According to r2SCAN+SOC, Sr18Al17SnSi36 (R3m) has a D(E) averaged from about 0.4 eV below to about 0.4 eV above E<sub>F</sub> of 0.172 states/eV per atom.